Calculated properties

Formula & System & Method & Remark & Result \\
\hline
clean Pt(111) & surface Pt atom (bonded to 9 Pt, and to F of the adsorbate; 0.1 Å above the adsorbate-free surface's top heavy atom; one of 2 alike) beside reacted XeF2 (split into Xe (on Pt) and 2 × F (on Pt)), 0.94 nm⁻² coverage & RPBE ΔSCF on r2SCAN+rVV10 geometries & its lab check passed, but had no case like this; other products may be lower & binding energy of the Pt 4f7/2 photoemission line (zero at the Fermi level, calibrated using one measured line) 71.41 eV; Pt 4f7/2 core-level shift with respect to the substrate line 0.35 eV \\
amorphous Al2O3 with 7.2 F per nm² & Pt atom (bonded to 8 C) of intact adsorbed Pt(MeCp)Me3, coverage 0.90 per nm² & HSE06 ΔSCF on r2SCAN+rVV10 geometries & its lab check passed, but had no case like this; one small patch, and a learned potential made the glass; the surface is metastable, as it has a lower form; its calibration, in a metal, may not carry over; less sure for a transition metal in a compound & E$_{B}$(Pt 4f7/2) (adsorbate-free surface E$_{vac}$ = 0, calibrated to one experimental line) 79.82 eV \\